Calculated properties

MACE-MPA-0 (machine-learned potential) gives Au4AgGa in Cmmm an atomic volume of 18.0 A^3/atom.
HSE06 gives Si4AsN3O2 in P1 (P1 order with 54% unlike pairs) a cell length a of 5.164 Å, a lattice parameter b of 5.178 Å, a c of 5.611 Å, a calculated density of 3.224 g/cc and a mean nearest-neighbour distance of 1.729 Å.